Simulation summary

Within HSE06, the neutral sodium vacancy in monoclinic GaI4In2Na (space group P2/m, #10) (32-atom supercell) is found to have a calculated electronic gap between occupied and empty levels of 0.000 eV. Within r2SCAN+D3(BJ)-ATM, tetragonal AlPd2ScSr (space group I-4m2, #119) is found to have an E_form of -0.73 eV/atom.